## Bi3AsSe3 (space group R3m, no. 160)
the study of doping limits (r²SCAN+rVV10, against HSE06's band edges) results
p-type doping limit above the valence-band top: -0.12 eV
n-type doping limit below the conduction-band bottom: 0.23 eV

## (100) Sc2Ti3Ge4 surface (space group Pnma, no. 62)
DFT (r2SCAN) results
work function: 3.7 eV